Compound	Space group	Functional	Density of states within about 0.2 eV of the Fermi energy [states/eV per atom]
Mg3Ir2PdIn3	P-62m, hexagonal	r2SCAN+SOC	0.372